DFT results

trigonal TaTi2S2Se4 in P3m1, No. 156 was studied in HSE06+D3(BJ), where its calculated band gap equals 0.00 eV.

Within HSE06+D3, triclinic SeS in P1, No. 1 is found to have a calculated band gap of 2.65 eV.

triclinic C14H4S12 in P-1, No. 2 (+2.4% biaxial strain in the (010) plane, other dimensions held) was studied in r²SCAN+D3(BJ), where its calculated band gap equals 1.27 eV.

Sc6Ru4FeCo in P4/mmm (+2% uniaxial strain along [100]) was studied in DFT-PBEsol, where its calculated band gap equals 0.00 eV.